Calculated properties

bare Mo(110) slab, surface Mo atom (bonded to 10 Mo, and to Cl of the adsorbate; level with the adsorbate-free surface's top heavy atom; one of 4 alike) beside reacted AlMeCl2 (split into CH3Al (on Mo) and 2 × Cl (on Mo)), 0.89 nm⁻² coverage by r2SCAN on r2SCAN+rVV10 geometries (remark: other products may be lower) -> ground-state QTAIM charge of Mo 0.10 e, atoms-in-molecules (AIM) charge on Mo with the core vacancy present and its charge counted -0.32 e, spread of initial-state Mo 3d5/2 binding-energy shifts over like sites (maximum minus minimum) 0.07 eV
bare Si(100), with buckled dimers (p(2×2)), band of the Si-N stretch of N bonded to two C, Hf and Si (one mode per cell) at the reacting site after the step HfCp(NMe2)3 → Hf(C5H5)(NMe2)2* + NMe2*, 1.2 nm² cell by PBEsol (remark: the product may have lower forms) -> band position (harmonic approximation) 545 1/cm
CdTe [F-43m], In on Cd's site at the Te core of the 30° Shockley partial, Burgers vector 1/6⟨112⟩, line along ⟨110⟩, glide plane (111), lowest core structure found, one defect per 18.5 Å of line by r2SCAN -> shortest interatomic distance from In in the bulk crystal (charge state +1) 2.83 Å, Lowdin charge of In, bulk defect in charge state +1 0.19 e
a-InZnO (In:Zn = 1:5), Zn atom (bonded to 4 O and 1 H; to 4 O without the defect; 2.22 Å from the defect) at interstitial H (charge -1; as H on metal; nearest metals Zn at 1.7 Å, Zn at 1.8 Å, Zn at 2.2 Å, Zn at 2.7 Å and Zn at 2.7 Å) by r2SCAN (remark: not checked against measurements; a learned potential made the glass; usually not the lowest form at this charge; without the cell's charged background, about 0.2 eV higher per unit of positive charge; with the core hole its sign may differ) -> initial-state ΔBE(Zn 1s) vs. the Zn mean in the defect-free film -0.04 eV, initial-state chemical shift of the Zn 1s XPS binding energy from the same atom's defect-free value -0.10 eV
indium gallium zinc oxide [R3m, rhombohedral], Mn dopant on a Zn site, ordered model, q = +3, spin moment 2 μB by r2SCAN + T-matrix (remark: not checked against measurements; the defect's scattering is probably a little low; a charged defect's resonance can depend on the cell's size; leaves out scattering by the defect's spin or reorientation; the real, disordered material conducts heat much less well) -> first (lowest) phonon-scattering resonance frequency, from phase shifts, whether sharp or broad 2.1 THz
reaction Si3H8* → SiH3SiHSiH3* + H* on Si-terminated PtSi(011) (axes b < a < c) precovered with 15.8 Si per nm², simulation cell of 1.58 nm² in the surface plane by r2SCAN+rVV10//rev-vdW-DF2 (remark: not checked against measurements; the surface itself rearranges; the layer rearranges into a lower form than its reference; an adsorbed state may be short-lived; the search may have missed a lower arrangement of the layer) -> surface reaction energy ΔE, each adsorbate in its own cell -1.34 eV
a-GaZnO (Ga:Zn = 1:2), O atom (bonded to 3 Zn; to 4 Zn without the defect; 3.69 Å from the defect) at an O vacancy (charge 0; the missing O was bonded to 1 Ga and 2 Zn; nearest metals Zn at 1.6 Å, Zn at 1.6 Å, Ga at 1.6 Å, Zn at 3.3 Å and Zn at 3.4 Å) by r2SCAN (remark: not checked against measurements; a learned potential made the glass; with the core hole its sign may differ) -> initial-state ΔBE(O 1s) vs. the O mean in the defect-free film -0.94 eV, initial-state chemical shift of the O 1s XPS binding energy from the same atom's defect-free value -0.51 eV
hydroxylated α-cristobalite SiO2(101) (single silanols, 4.9 OH/nm²), band of the C-H stretch of CH bonded to two C and Hf (10 modes per cell) at the reacting site after the step O-H* + HfCp2Me2 → O-Hf(C5H5)2Me* + CH4, lateral cell size 1.6 nm² by r2SCAN+rVV10 (remark: not checked against measurements; the product may have lower forms) -> IR intensity per cell from the dynamic dipole normal to the surface 3.8 km/mol
hexagonal lanthanum oxide, Co dopant on a La site, charge -1, spin 3/2, about C3v symmetry, nucleus: Co with 4 O at 2.00 to 2.08 Å, part of the defect and with the most spin by DD-PBE0 on HSE06 geometries (remark: transition-metal guests' couplings missed their lab check; the orbital term is left out, and may be large) -> isotropic hyperfine coupling constant of ⁵⁹Co -115 MHz, axial part (A∥ − A_iso)/2 of the ⁵⁹Co hyperfine coupling -44.4 MHz
zirconium [P63/mmc, hexagonal], substitutional Y by PBEsol on r2SCAN geometries (remark: not checked against measurements) -> solution energy of Y relative to bulk Y 0.25 eV
HfSiO4 [I41/amd], La on Hf's site next to P on Si's site, charge -2, atom: O with 1 P at 1.57 Å, 1 Hf at 2.22 Å and 1 La at 2.34 Å, 1.5 Å from the defect by PBEsol ΔSCF on r2SCAN geometries (remark: such values missed their lab check) -> O 1s core-level shift relative to the perfect crystal -0.56 eV
Ge(100)-(2×1):H,SH in which every dimer carries one SH and one H and every SH sits on the same side of the row, etch step (*Ge)2(*GeH)Ge(SH) + HF(g) → (*Ge)(*GeH)GeF(SH) + *GeH (HF breaking the Ge-Ge back bond), the site Ge atom begins bonded to S at 2.26 Å and to Ge at 2.45, 2.46, 2.50 Å, 1.28 nm² lateral cell by rev-vdW-DF2//r2SCAN+rVV10 (remark: r2SCAN+rVV10 missed its lab check on barriers; a lower path may exist) -> activation energy from the adsorbed state 1.80 eV, ΔETS (relative to the separated reactants) 1.35 eV, activation energy of the reverse reaction 0.92 eV